At the HSE06 hybrid DFT level, In2SbBi(11-20) surface (No. 160) (thickness t = 9.5 Å) shows an electron affinity χ of 3.81 eV.
According to r2SCAN meta-GGA, NiCuAl(010) surface (No. 8) (thickness t = 5.5 Å) has a work function Φ of 4.34 eV.
Experiment gives Co (Fm-3m) a mean surface energy of 2.282 J/m² (high temperature, near melting point). At the MEAM (force field) level, Co(111) surface (No. 225) (thickness t = 6.1 Å) shows a surface formation energy of 1.92 J m-2.
At the PBEsol+D3(BJ) level, Sr2CuO3(001) surface (No. 71) (thickness t = 6.3 Å) (remark: doubtful) shows a density of states N(E) averaged over approximately E_F ± 0.2 eV of 0.110 states/eV per atom.